Ag2HgSiTe4(100) surface (space group I-42m, tetragonal), 9.4 Å film
functional: PET-MAD-S 1.6 (machine-learned potential)
γ_surf: 0.40 J/m^2

Sb3AsSe3 (space group R3m, rhombohedral), neutral Se antisite on the Sb site (Se_Sb), 28-atom cell, from the pure elements
functional: SevenNet-l3i5 (machine-learned potential)
defect formation energy: 0.07 eV

titanium molybdenum nitride (TiMoN2) (space group P-6m2, hexagonal), (11-20) face, 4.3 Å film
functional: DFT (PBE)
remark: doubtful: it includes the strain energy of another functional's geometry
γ_surf: 2.83 J/m^2

bcc Mo(110) surface, 11.2 Å film
functional: r2SCAN+SOC
remark: doubtful: it includes the strain energy of another functional's geometry
γ_surf: 3.07 J/m^2
experimental value: Mo (Im-3m): mean surface energy 1.96 J/m² (solid at melting point)

antifluorite Na2O, neutral O vacancy (V_O), 48-atom cell, O-rich
functional: rev-vdW-DF2
remark: doubtful: it includes the strain energy of another functional's geometry
defect formation energy: 5.28 eV

ZrGeHf4O12 (space group I222, orthorhombic)
functional: DFT (PBE)
volume: 23.7 Å³/atom

bcc Fe(111) surface (space group Im-3m, cubic), 4.8 Å film
functional: DFT (PBEsol)
remark: doubtful
⟨d_NN⟩: 2.357 angstrom
shortest interatomic distance d_min: 2.317 angstrom

mercury zinc sulfide (HgZnS2) (space group P63mc, hexagonal)
functional: DFT (r2SCAN)
a: 3.968 angstrom
c: 13.26 angstrom
theoretical density: 6.062 g cm⁻³
⟨d_NN⟩: 2.388 angstrom
shortest interatomic distance d_min: 2.319 angstrom

Al3Ga3As4Sb2(010) surface (space group Cm, monoclinic), 18.8 Å film
functional: HSE06@PBE
theoretical minimum direct energy gap: 1.326 eV

magnesium platinum oxide (Mg2Pt3O8) (space group R-3m, rhombohedral), In at the Mg position (In_Mg), 1 in 4
functional: DFT (PBEsol)
a: 6.068 angstrom
c: 14.66 angstrom
average bond length at the dopant site (6 nearest neighbors): 2.236 angstrom
relative change in mean atomic volume: 2.333 %

Ge2N2O(010) surface (space group Cmc21, orthorhombic), 11.6 Å film
functional: DFT (PBEsol)
⟨d_NN⟩: 1.776 angstrom
extent of the slab's atomic coordinates along the surface normal: 10.22 angstrom
shortest interatomic distance d_min: 1.719 angstrom

titanium platinum palladium silicide (Ti3Pt2Pd3Si8) (space group Pm, monoclinic)
functional: optB86b-vdW
density of states within about 0.4 eV of the Fermi energy: 0.472 states/eV per atom

titanium oxide (TiO2) (space group P3121, trigonal)
functional: rigid-ion Morse (force field)
maximum zone-centre vibrational frequency of the computational cell: 951.9 cm-1

vanadium iron bismuth antimonide (V4Fe4Bi3Sb) (space group P-43m, cubic)
functional: DFT (r2SCAN)
bulk modulus B: 158 GPa

Si3GeO8 (space group P3, trigonal)
functional: DFT (PBE)
theoretical density: 2.373 g cm⁻³
⟨d_NN⟩: 1.632 angstrom
a: 5.118 angstrom
c: 8.790 angstrom
mean bond length at the Si site for 4-fold coordination: 1.625 angstrom
mean bond length at the Ge site for 4-fold coordination: 1.748 angstrom

AuCuSn8 (space group C222)
functional: DFT (r2SCAN)
remark: doubtful: it includes the strain energy of another functional's geometry
formation enthalpy: 0.09 eV atom⁻¹